{"compound": "monoclinic Pd2Au5Zn5", "space_group": "C2/m", "method": "r2SCAN", "volume-normalized absorption cross section of a small nanosphere in water (400–700 nm) [μm²/μm³]": 27, "volume-normalized absorption cross section of a small nanosphere in water (700–1350 nm) [μm²/μm³]": 1.8}
{"compound": "monoclinic Ni7In2GaAs2", "space_group": "C2/m", "method": "r2SCAN", "volume-normalized absorption cross section of a small nanosphere in water (400–700 nm) [μm²/μm³]": 17, "volume-normalized absorption cross section of a small nanosphere in water (700–1350 nm) [μm²/μm³]": 3.6}